Calculated properties

rs-GaN with 16.7 cation% Be and 16.7 cation% Si, stress-free, one quasi-random Ga32Be8Si8N48 cell by r²SCAN+rVV10 → Bader charge of Ga (average) 1.76 e, Bader charge of Si (average) 3.13 e, Bader charge of Be (average) 1.73 e, Bader charge of N (average) -1.98 e
rock salt GaN with Be on 25% of the cation sites and Si on 25% of the cation sites, stress-free, one quasi-random Ga24Be12Si12N48 cell by r²SCAN+rVV10 → Bader charge of Ga (average) 1.75 e, Bader charge of Si (average) 3.14 e, Bader charge of Be (average) 1.73 e, Bader charge of N (average) -2.10 e